First-principles data

* barium strontium arsenide BaSr₈As₆ in R3̄: r²SCAN+rVV10 ratio of bulk to shear moduli (K/G) 2.06, longitudinal sound velocity 3.19 km/s, transverse elastic wave velocity v_t 1.73 km/s, mean sound velocity v_m 1.93 km/s, θ_D 179 K, minimum lattice thermal conductivity κ_min 0.36 W/(m K)
* yttrium iridium aluminum silicide Y₃IrAl₃Si₂ in P6̄2m: r2SCAN (remark: metallic, and in good metals electrons carry most of the heat) ratio of bulk to shear moduli (K/G) 1.35, longitudinal sound velocity 6.09 km/s, transverse elastic wave velocity v_t 3.72 km/s, mean sound velocity v_m 4.11 km/s, θ_D 456 K, minimum lattice thermal conductivity κ_min 1.0 W/(m K)
* magnesium cobalt silicide MgCoSi₂ in Cmcm: r2SCAN (remark: metallic, and in good metals electrons carry most of the heat) ratio of bulk to shear moduli (K/G) 1.63, longitudinal sound velocity 7.07 km/s, transverse elastic wave velocity v_t 4.11 km/s, mean sound velocity v_m 4.56 km/s, θ_D 569 K, minimum lattice thermal conductivity κ_min 1.5 W/(m K)
* Sc-Rh-Bi compound Sc₆RhBi₂ in P6̄2m: r2SCAN (remark: metallic, and in good metals electrons carry most of the heat) ratio of bulk to shear moduli (K/G) 1.85, longitudinal sound velocity 4.52 km/s, transverse elastic wave velocity v_t 2.53 km/s, mean sound velocity v_m 2.82 km/s, θ_D 294 K, minimum lattice thermal conductivity κ_min 0.65 W/(m K)